Simulation summary

monoclinic In$_{3}$AlP$_{2}$As$_{2}$ [Cm]; GW (G0W0@PBE); calculated smallest valence-to-conduction band gap at the same k-point: 1.254 eV
monoclinic Zn$_{2}$SeTe [Pm]; SCAN; calculated smallest valence-to-conduction band gap at the same k-point: 1.341 eV; vs experimental value: ZnSe0.5Te0.5 (alloy, F-43m): band gap 2.3 eV
trigonal Cd$_{2}$SeTe [P3m1]; GLLB-SC; calculated smallest valence-to-conduction band gap at the same k-point: 0.724 eV
trigonal MgZnSe$_{2}$ [P3m1], ε_[11$\bar{2}$0] = +2.25%, uniaxial; GGA-PBE; calculated smallest valence-to-conduction band gap at the same k-point: 1.466 eV